{"formula": "amorphous InGaZnO₄ with a low mass density of 5.24 g cm⁻³", "case": "Ga atom (bonded to 4 O; 3.59 Å from the defect) at interstitial H (charge -1; as a hydroxyl; nearest metals Zn at 2.4 Å, In at 2.6 Å, In at 3.0 Å, Ga at 3.2 Å and Ga at 3.2 Å)", "xc": "LAK on r²SCAN geometries", "remark": "such values missed their lab check; a learned potential made the glass; metals trap two of the electrons, and in HSE06 such forms are almost never as stable as charge +1; includes a lasting rearrangement of the glass", "⁷¹Ga C_Q [MHz]": 19.6}